formula  space group  case  theory  remark  result
C2N2S3  Pnma, #62  at p = 8 GPa  PBEsol+D3(BJ)  -  calculated smallest direct gap 2.128 eV
AgAlS2  Pna21, #33  uniaxial strain ε = -1.5% along [001]  HSE06 hybrid DFT  doubtful  hole mass (harmonic mean over directions) 1.361 m_e
ScPt5P  P4/mmm, #123  -  HSE06 hybrid DFT  -  volume 15.4 Å³ per atom
CaAs2O4  I4/mmm, #139  -  TASK  -  mean electron mass 0.31 electron masses
In2CN2O2  P63/mmc, #194  -  BLYP  doubtful: it includes the strain energy of another functional's geometry  energy of formation -0.69 eV per atom
CdMnTe2  Cm, #8  (001) plane strained biaxially by -2%  SevenNet-0 (machine-learned potential)  -  energy relative to the unstrained cell 3.822 meV/atom; mean in-plane stress, positive in tension -0.840 GPa
Zr3Fe2Rh  P4/mmm  -  SevenNet-l3i5 (machine-learned potential)  -  energy of formation -0.42 eV per atom
Pd2CoSn4  C2/m  -3% biaxial strain in the (001) plane  DFT (PBEsol)  -  volume 18.8 Å³ per atom